DFT (r2SCAN) run on tetragonal lithium vanadium oxide Li3VO4 (I-42m) finished: density = 2.69 g/cm³, energy above competing phases = 17 meV/atom, cohesive energy = 5.13 eV/atom
DFT (r2SCAN) run on trigonal Y4BCF4 (P-3m1) finished: density = 4.94 g/cm³, energy above competing phases = 82 meV/atom, cohesive energy = 5.94 eV/atom, states at Fermi level = 0.17 per eV per atom
r2SCAN+rVV10 run on trigonal potassium titanium tantalum sulfide KTi2TaS6 (P-31m) finished: density = 3.56 g/cm³, energy above competing phases = 21 meV/atom, cohesive energy = 5.27 eV/atom, states at Fermi level = 0.43 per eV per atom
DFT (r2SCAN) run on tetragonal zirconium rhenium antimonide Zr10ReSb5 (I422) finished: density = 8.08 g/cm³, energy above competing phases = 18 meV/atom, cohesive energy = 5.53 eV/atom, states at Fermi level = 0.65 per eV per atom
r2SCAN+rVV10 run on CsCl-type BiIn finished: density = 9.43 g/cm³, cohesive energy = 2.51 eV/atom, states at Fermi level = 0.52 per eV per atom
r2SCAN+rVV10 run on rhombohedral Ba2BN2Cl (R-3m) finished: density = 4.03 g/cm³, energy above competing phases = -11 meV/atom, cohesive energy = 5.33 eV/atom; vs measured: Ba2BN2Cl (cubic): density = 4.44 g/cm³ (173 K, calculated from X-ray cell)
DFT (r2SCAN) run on tetragonal potassium silver tantalum oxide K2AgTaO4 (P4/mmm) finished: density = 5.60 g/cm³, cohesive energy = 5.14 eV/atom
r2SCAN+rVV10 run on rhombohedral lead zinc telluride PbZnTe2 (R3m) finished: density = 6.75 g/cm³, energy above competing phases = 87 meV/atom, cohesive energy = 2.87 eV/atom
DFT (r2SCAN) run on ThPtPb (F-43m) finished: density = 13.04 g/cm³, energy above competing phases = -75 meV/atom, cohesive energy = 5.85 eV/atom
DFT (r2SCAN) run on cubic Au-Pb-Bi compound AuPbBi (F-43m) finished: density = 11.84 g/cm³, cohesive energy = 2.88 eV/atom, states at Fermi level = 0.339 per eV per atom
DFT (r2SCAN) run on triclinic ZnVO6P (P1) finished: density = 3.05 g/cm³, energy above competing phases = 16 meV/atom, cohesive energy = 5.24 eV/atom
r2SCAN+rVV10 run on monoclinic MgBaAs2O7 (P2_1/c) finished: density = 4.41 g/cm³, energy above competing phases = 12 meV/atom, cohesive energy = 4.95 eV/atom
r2SCAN+rVV10 run on Ca3UAs4 (I4/mmm) finished: density = 5.43 g/cm³, cohesive energy = 4.31 eV/atom
r2SCAN+rVV10 run on rhombohedral strontium yttrium selenide SrY4Se5 (R-3m) finished: density = 5.63 g/cm³, energy above competing phases = 6 meV/atom, cohesive energy = 5.39 eV/atom, states at Fermi level = 0.38 per eV per atom
r2SCAN+rVV10 run on orthorhombic Nd-Bi compound Nd3Bi7 (Cmmm) finished: density = 10.27 g/cm³, energy above competing phases = 75 meV/atom, states at Fermi level = 0.57 per eV per atom
DFT-PBE run on tetragonal Th-Co-In compound ThCoIn5 (P4/mmm) finished: density = 8.66 g/cm³, energy above competing phases = 4 meV/atom, cohesive energy = 3.47 eV/atom, states at Fermi level = 0.67 per eV per atom